Computed values

Within CCSD(T)//PBE0-D3(BJ), the gas-phase reaction Al(C2H5)F2 → AlHF2 + C2H4 (remark: the same calculation in ωB97M-V missed its lab check) is found to have an enthalpy of reaction at 298 K of 119.5 kJ/mol. Within PBE0-D3(BJ)//ωB97X-D3(BJ), the gas-phase formation of Sn(HCOO)Cl and HCl from SnCl₂ and HCOOH by protonolysis is found to have a ΔH_rxn at 298 K of 6.0 kJ/mol. the gas-phase ligand-exchange reaction ZrF₄ + AlCl₃ → ZrClF₃ + AlCl₂F was studied in CCSD(T)//ωB97X-D3(BJ) (remark: not checked against measurements), where its ΔH_rxn at 298 K equals -5.1 kJ/mol. Within ωB97M-V//ωB97X-D3(BJ), the gas-phase abstraction Ru(cymene)(chd) + H → Ru(cyclo[C(CH(CH2)(CH3))CHCHC(CH3)CHCH])(chd) + H2 (chd: 1,3-cyclohexadiene, cymene: p-cymene) (remark: this method missed its lab check on transition metals' reaction enthalpies) is found to have a ΔH_rxn at 298 K of -7.8 kJ/mol, a ΔG_rxn (100 °C, 1 bar) of -17.4 kJ/mol, a ΔG_rxn (200 °C, 1 bar) of -20.3 kJ/mol, a ΔG_rxn (300 °C, 1 bar) of -23.4 kJ/mol and a ΔG_rxn (400 °C, 1 bar) of -26.5 kJ/mol. Within CCSD(T)//PBE0-D3(BJ), the gas-phase reaction GaCl2(NEt2) → GaCl2(NHEt) + C2H4 (remark: not checked against measurements) is found to have an enthalpy of reaction at 298 K of 74.3 kJ/mol. the gas-phase reaction SiH3(nBu) → SiH2 + butane was studied in r2SCAN-D4//PBE0-D3(BJ), where its enthalpy of reaction at 298 K equals 239.5 kJ/mol. Within CCSD(T)//ωB97X-D3(BJ), the gas-phase reaction MoOF4 + SiH3NHSiH3 → Mo(N(SiH3)2)(OH)F4 (second reactant: a molecular model of an imide bridge; surface modeled: silicon nitride) (remark: not checked against measurements) is found to have a ΔH_rxn at 298 K of 62.5 kJ/mol. the gas-phase oxidative-addition reaction [Rh(acac)(CO)] + CH₃CH₂I → [Rh(C₂H₅)(acac)I(CO)] (acac: acetylacetonate) was studied in PW6B95-D3(BJ)//ωB97X-D3(BJ) (remark: the same calculation in ωB97M-V missed its lab check on transition metals' reaction enthalpies), where its ΔH_rxn at 298 K equals -159.7 kJ/mol.